r2SCAN+rVV10 predicts that the 197Au Mössbauer spectrum of bismuth gold selenide BiAuSe (P3m1, trigonal) has a quadrupole splitting (Au) of -0.23 mm/s, a field gradient Vzz (Au) of -2.21 ×10²¹ V/m² and a field gradient's asymmetry (Au) of 0.00. DFT-r2SCAN predicts that the Ce-Pt compound CePt (Cmcm, orthorhombic) has a lowest plasmon of 11.50 eV and a width of hyperbolic range of 0.00 eV. DFT-r2SCAN gives the 197Au Mössbauer spectrum of Ca-Au-Sn compound Ca2AuSn2 (C2/m, monoclinic) a quadrupole splitting (Au) of 1.82 mm/s, a field gradient Vzz (Au) of 17.1 ×10²¹ V/m² and a field gradient's asymmetry (Au) of 0.17. r2SCAN + spin-orbit coupling predicts that the cobalt silicide Co2Si3 (P-4c2, tetragonal) has a magnetic anisotropy constant of 0.0060 MJ/m³ and a magnetic anisotropy energy of 0.0011 meV per magnetic atom. r2SCAN+rVV10 with HSE06 band edges gives the 2D heterostructure MoSe2/BiClTe an electron barrier from the lower sheet into the upper of 0.714 eV. r2SCAN with HSE06 band edges gives interstitial O in RbNdMo2O8 (Pbcn) (remark: 4f levels left out) a transition level above valence band (+2/+1) of 1.19 eV. DFT-r2SCAN predicts that Y2Au3Ga6 (P-62m) has a field gradient Vzz (Au) of 7.03 ×10²¹ V/m², a field gradient's asymmetry (Au) of 0.65, a quadrupole coupling size (Au) of 93.0 MHz and a highest NQR line (Au) of 49.7 MHz. DFT-r2SCAN gives CaIrBO5 (P-1, triclinic) a quadrupole coupling size (B) of 0.439 MHz and a highest NQR line (B) of 0.250 MHz. DFT-r2SCAN predicts that Ba6Ge2N (P21/c) has an electron density of states mass of 1.5 m_e, an effective density of conduction states at 300 K of 4.8e+19 per cm³, a distance to the next conduction band of its spin of 0.06 eV, a hole mass of 1.6 m_e, a hole density of states mass of 3.3 m_e and an effective density of valence states at 300 K of 1.5e+20 per cm³. r2SCAN + spin-orbit coupling predicts that the strontium manganese nitride Sr2MnN2 (C2/m, monoclinic) has an orbital moments (spins along [−0.07 0 1], Mn) of 0.008 μB. r2SCAN with HSE06 band edges gives the point defect Hf(Y) in cubic KY3F10 (optimal growth conditions for forming the defect) a formation energy with Fermi level at valence band top (charge 0) of 1.11 eV. DFT-r2SCAN predicts that the Ti-Pt-Cu compound Ti2PtCu (I4/mmm, tetragonal) has a field gradient Vzz (Pt) of -20.4 ×10²¹ V/m² and a field gradient's asymmetry (Pt) of 0.00. DFT-r2SCAN gives the Rh-Pt-Cu compound Rh2PtCu (I-4m2, tetragonal) a field gradient Vzz (Pt) of 1.97 ×10²¹ V/m² and a field gradient's asymmetry (Pt) of 0.00. r2SCAN with HSE06 band edges predicts that the point defect Ru(Ti) in tetragonal barium titanium oxide (remark: By its imaginary polar vibration the perfect crystal would distort at 0 K, and these numbers are for the undistorted form) has a transition level above valence band (+1/0) of 2.00 eV, a transition level below conduction band (+1/0) of 1.31 eV, a transition level above valence band (0/-1) of 2.22 eV, a transition level below conduction band (0/-1) of 1.09 eV, a transition level above valence band (-1/-2) of 2.39 eV and a transition level below conduction band (-1/-2) of 0.92 eV. r2SCAN + spin-orbit coupling predicts that the Sr-Ni compound SrNi3 (R-3m, rhombohedral) has a magnetic anisotropy constant of 0.52 MJ/m³ and a magnetic anisotropy energy of 0.078 meV per magnetic atom. r2SCAN+rVV10 gives TaVCSe2 (P3m1, trigonal) an elastic constant (C14) of 0.1 GPa. DFT-HSE06 gives the point defect H(i) in strontium calcium germanide SrCa3Ge2 (Pmc21, orthorhombic) a transition level above valence band (+1/-1) of 0.25 eV and a transition level below conduction band (+1/-1) of 0.57 eV. r2SCAN + spin-orbit coupling predicts that the silver copper manganese sulfide AgCu2MnS4 (I-42m, tetragonal) has an orbital moments (spins along a, Mn) of -0.001 μB. DFT-r2SCAN gives Ca4IrAu (C2/c) a field gradient Vzz (Ir) of -30.7 ×10²¹ V/m², a field gradient's asymmetry (Ir) of 0.15, a quadrupole coupling size (Ir) of 606 MHz, a highest NQR line (Ir) of 304 MHz, a field gradient Vzz (Au) of 9.75 ×10²¹ V/m² and a field gradient's asymmetry (Au) of 0.49. HSE06 + spin-orbit coupling predicts that holes in Ba2SnS3F2 (Pnma) has a highest power factor over relaxation time (300 K) of 9.4 ×10¹⁰ W/(m K² s), a highest power factor over relaxation time (600 K) of 19 ×10¹⁰ W/(m K² s) and a highest power factor over relaxation time (900 K) of 25 ×10¹⁰ W/(m K² s). DFT-HSE06 predicts that K6I2Br3 (C2/m, monoclinic) has a calculated band gap of 0.60 eV. DFT-r2SCAN gives the V 2p core level of Ba2VO(PO4)2 (C2/c) (reference: vanadium, in space group 229) a binding energy from the valence band top of 514.01 eV, a binding energy shift of 1.91 eV and a screening part of the shift of 0.70 eV. r2SCAN+rVV10 gives orthorhombic NiSi(001) on cubic Y3Al5O12(110) (remark: this method failed a lab check: work of separation) a work of separation of 1.89 J/m². DFT-r2SCAN predicts that Cu2HgSiTeS3 (Cm, monoclinic) has a quadrupole coupling size (Hg) of 178 MHz, a highest NQR line (Hg) of 95.3 MHz and a field gradient's asymmetry (Si) of 0.06. HSE06 + spin-orbit coupling predicts that electron carriers in AgCu2SbSe4 (I-42m, tetragonal) has a Seebeck coefficient at 300 K (doping 1e+18 per cm³) of -157 μV/K, a Seebeck coefficient at 300 K (doping 1e+19 per cm³) of -68 μV/K and a Seebeck coefficient at 300 K (doping 1e+20 per cm³) of -64 μV/K. DFT-r2SCAN gives the Ti-Pd-Pt compound TiPd6Pt (P4/mmm, tetragonal) a field gradient Vzz (Pt) of -3.64 ×10²¹ V/m² and a field gradient's asymmetry (Pt) of 0.00. r2SCAN+rVV10 gives I41md NbP(001) on P3121 Te(10-10) (remark: this method failed a lab check: work of separation) a work of separation of 1.60 J/m². r2SCAN+rVV10 predicts that cubic GaAs(111)B on cubic AlP(111)A, coincidence cell 3 has an interface dipole of 0.57 eV. DFT-r2SCAN gives the Ba-Pd-Pt compound Ba8Pd5Pt (I-4, tetragonal) a field gradient Vzz (Pt) of -11.1 ×10²¹ V/m² and a field gradient's asymmetry (Pt) of 0.00. DFT-r2SCAN predicts that Ba2IrPdGa6 (R-3m) has a field gradient Vzz (Ir) of 4.99 ×10²¹ V/m² and a field gradient's asymmetry (Ir) of 0.00. r2SCAN + spin-orbit coupling predicts that Co3InSn2 (P6/mmm) has an orbital moments (spins along b, In) of -0.009 μB and an orbital moments (spins along [210], In) of 0.004 μB. r2SCAN+rVV10 predicts that RbPuGeS3 (P21/m, monoclinic) has a calculated band gap with spin-orbit coupling of 0.36 eV.